dissociation of adsorbed CH3CH2OH into adsorbed CH3CHOH and H on the Rh(111) surface precovered with 1.9 MeCp ligands per nm², 1.57 nm² cell / harmonic transition-state theory on RPBE//rev-vdW-DF2 (remark: the reactant is unbound in this method, so this means little) / log10 of the rate constant of the forward reaction in s⁻¹ at 200 °C: 6.0 / log10 of the rate constant of the forward reaction in s⁻¹ at 300 °C: 7.3 / log10 of the rate constant of the forward reaction in s⁻¹ at 400 °C: 8.2